Computed values

* low-cristobalite SiO₂(101) with 4.9 single silanol groups per square nanometre, reaction O-SbCl2* + H2O + H2O → O-SbCl(OH)* + HCl + H2O (co-reactant's ligand exchange; following O-H* + SbCl3 → O-SbCl2* + HCl; the grafted Sb is bonded to one O of the surface), in-plane supercell area 1.63 nm²: r²SCAN+rVV10 interatomic distance of the newly created Sb-O bond in the reaction product 1.96 Å